DFT results

Within HSEsol, the monoclinic NiMnIn2O6 (010) surface (P21/c) (slab thickness = 10.6 Å) is found to have a largest local magnetic moment (spin contribution) of 2.823 μ_B.